First-principles data

At the r2SCAN level, Pb2Os2O7 (Fd-3m) shows a net magnetic moment of 0.00 μB per atom. At the r2SCAN level, Rb15Ag8Tb8CuCl48 (R3m) (remark: 4f moments left out) shows a net magnetic moment of 0.00 μB per atom. According to r2SCAN, IrGe2 (I41/acd, #142) has a net magnetic moment of 0.00 μB per atom. According to r2SCANh, MoTeO6 (R-3) has a net magnetic moment of 0.00 μB per atom. At the r2SCAN level, CeY5TaN8 (Immm, #71) shows a net magnetic moment of 0.00 μB per atom. According to r2SCAN, Hf12CdPbGe4C6 (P-6, #174) has a net magnetic moment of 0.00 μB per atom. At the HSE06+D3 level, PbThO4 (C2/c, #15) shows a net magnetic moment of 0.00 μB per atom. According to r2SCAN, TiMn2Co4Sb3 (P42/nmc, #137) (remark: the magnetic order is undecided) has a net magnetic moment of 0.93 μB per atom.